First-principles data

[DFT (r2SCAN)] ordered Mg0.5Cd0.5Te (P-4m2): lattice thermal conductivity along the a axis at 300 K from the Boltzmann transport equation with r2SCAN = 6.21 W/(m K), κ_L along b at 300 K (r2SCAN, phonon BTE) = 6.21 W/(m K), c-axis lattice thermal conductivity at 300 K from the Boltzmann transport equation with r2SCAN = 5.38 W/(m K), r2SCAN BTE mean free path Λ_50 at 50% thermal conductivity accumulation at 300 K = 109.1 nm, average lattice thermal conductivity κ_L at 300 K without isotope scattering (Boltzmann transport equation, r2SCAN) = 6.08 W/(m K), τ_4ph⁻¹/τ_tot⁻¹ for heat-carrying modes (r2SCAN-BTE, T = 300 K) = 22.0 %